{"compound": "a 6-atom Cu cluster on monolayer h-BN", "system": "lowest flat-lying form", "method": "r²SCAN+rVV10", "remark": "the flat form isn't level", "shortest Cu-Cu distance in the cluster [Å]": 2.30, "nearest-neighbor distance to a surface N atom [Å]": 2.12, "Σq_Bader over the cluster atoms [e]": 0.05, "cluster net spin magnetic moment from Hirshfeld analysis [μB]": 0.0, "E_adh (vs. isolated cluster at its as-adsorbed geometry, positive if bound) [eV]": 1.26}
{"compound": "Cu_6 cluster on α-cristobalite SiO2(101) with 4.9 Si-CH3 groups per nm²", "system": "most stable three-dimensional or standing geometry", "method": "r²SCAN+rVV10", "shortest Cu-Cu distance in the cluster [Å]": 2.27, "nearest-neighbor distance to a surface H atom [Å]": 1.86, "Σq_Bader over the cluster atoms [e]": 0.02, "cluster net spin magnetic moment from Hirshfeld analysis [μB]": 0.0, "E_adh (vs. isolated cluster at its as-adsorbed geometry, positive if bound) [eV]": 1.41}